Hf$_3$SSe$_3$Te$_2$ (Cm), 2D sheet, thickness of 2 layers by LDA (remark: doubtful) → WF 5.3 eV
Nb-W compound NbW (Cmmm), (010) slab, 4.6-Å-thick slab by PBE → density of electronic states g(E) within roughly 0.2 eV on either side of the Fermi level 1.247 states/eV per atom
MoSeTe (P-6m2), bismuth substitutional on molybdenum (Bi$_{Mo}$) (next to 6 Te), substitution level 1/8 by PBE+D3(BJ) → substitutional energy 3.9 eV
In$_4$SeS$_3$ (Pm-3m) by r2SCAN → atomic volume 23 Å3/atom
tin platinum selenide SnPtSe$_4$ (C2/m), 2D sheet, 1L nanosheet by optB88-vdW → E$_{vac}$ − E$_{CBM}$ 4.9 eV
PdPtCu6 (Fm-3m) by EAM (force field) → compression modulus 129 GPa
Sr3LaSi8 (C222) by PBEsol (remark: doubtful: it includes the strain energy of another functional's geometry) → enthalpy of mixing ΔH$_{mix}$ from the I41/amd end members SrSi$_2$ and LaSi$_2$ -4.655 meV/atom
marcasite-type iron diselenide(010) (Pnnm), 14.5-Å-thick slab by PBE (remark: doubtful: the gap is so narrow that the bands may be crossed or inverted) → computed direct band gap 0.194 eV
In$_2$TeSe, 2D sheet by PBE+D3(BJ) → E$_{vac}$ − E$_{CBM}$ 3.8 eV
indium gallium arsenide In$_2$Ga$_3$As$_5$ (Cm), (010) slab, 4.1-Å-thick slab by r2SCAN → computed direct band gap 2.003 eV; vs experiment: Ga0.6In0.4As (alloy, F-43m): band gap = 0.9 eV (polycrystal, direct, n-type, extrapolated to 0 K, optical absorption)
MnNiTi2O6 (R3), neutral Ti vacancy (3-fold site), 40-atom cell, from the pure elements by LDA (remark: doubtful: it includes the strain energy of another functional's geometry) → formation energy E$_f$ 7.2 eV
Hf2ZrS6, Sb substituting for S (next to 3 Hf) in a sheet, 1 in 18 by PBEsol → lattice parameter along the a axis 3.607 Å, unit-cell edge length b 18.73 Å, height difference Δz between the highest and lowest atoms 3.450 Å, avg. dopant–NN distance (3 neighbors) 2.945 Å, relative variation of the area per atom -0.420 %
BiSb$_5$Te$_9$ (Cm), 2D sheet, thickness of 2 layers by MACE-MPA-0+D3(BJ) (machine-learned potential) → energy of cleavage 0.5 J/m²
aluminum indium phosphide AlIn$_3$P$_4$ (P-43m), neutral aluminum-on-phosphorus antisite (Al$_{P}$), 32-site supercell by PBE (remark: doubtful: the moment doesn't fit the electron count, so bands are partly filled on this k-mesh) → net magnetic moment of the simulation cell (spin only) 0.889 Bohr magnetons, largest on-site spin moment 0.073 Bohr magnetons
niobium monophosphide (NbP) (I4$_1$md), (100) slab, 10.0-Å-thick slab by rev-vdW-DF2 (remark: doubtful: it includes the strain energy of another functional's geometry) → γ$_{surf}$ 2.9 J/m²
KNaTa2O6 (R3) by r2SCAN (remark: doubtful) → direction-averaged hole mass m$_h$ (harmonic mean) 3.568 m₀